Calculated properties

Ni-Ga-Al compound NiGa4Al [I4/mcm, #140], zinc-for-gallium substitution (Zn_Ga), 1 in every 16 substituted
functional: r2SCAN
a-axis lattice constant: 6.212 angstrom
lattice parameter c: 9.632 angstrom
doped-site bond distance d_avg, averaged over the 9 nearest neighbours: 2.689 angstrom
volume change per atom: -0.441 %

CuLaBaS2Se [Cmcm, #63]
functional: r2SCAN
a-axis lattice constant: 4.190 angstrom
b lattice parameter: 13.79 angstrom
lattice parameter c: 11.13 angstrom

ordered In0.5Al0.5As0.5Sb0.5 [P3m1, #156]
functional: r2SCAN
a-axis lattice constant: 4.331 angstrom
lattice parameter c: 7.113 angstrom

scandium iron cobalt antimonide ScFeCo2Sb2 [Pmn2_1, #31], palladium-for-cobalt substitution (Pd_Co) (next to 1 Fe, 4 Sb and 3 Sc), 1 in every 8 substituted
functional: r2SCAN
a-axis lattice constant: 4.237 angstrom
b lattice parameter: 8.339 angstrom
lattice parameter c: 5.988 angstrom
doped-site bond distance d_avg, averaged over the 8 nearest neighbours: 2.678 angstrom
volume change per atom: 2.118 %

cesium actinium sulfide CsAcS2 [R-3m, #166]
functional: r2SCAN
a-axis lattice constant: 4.480 angstrom
lattice parameter c: 24.36 angstrom

Sc-Mo-Cr compound ScMoCr4 [F-43m, #216], cobalt-for-chromium substitution (Co_Cr), 25% Co doping
functional: r2SCAN
a-axis lattice constant: 6.840 angstrom
doped-site bond distance d_avg, averaged over the 6 nearest neighbours: 2.470 angstrom
volume change per atom: -2.382 %

indium gallium aluminum antimonide In3Ga2AlSb6 [P2, #3], magnesium-for-gallium substitution (Mg_Ga), 1 in every 4 substituted
functional: r2SCAN
a-axis lattice constant: 6.363 angstrom
b lattice parameter: 6.354 angstrom
lattice parameter c: 10.12 angstrom
doped-site bond distance d_avg, averaged over the 4 nearest neighbours: 2.790 angstrom
volume change per atom: 1.164 %

ordered Cd0.5Hg0.5Te [I-42d, #122]
functional: HSE06
a-axis lattice constant: 6.561 angstrom
lattice parameter c: 13.13 angstrom
density ρ: 6.675 g/cm3
mean distance to the closest neighbouring atom: 2.842 angstrom
minimum nearest-neighbour distance: 2.842 angstrom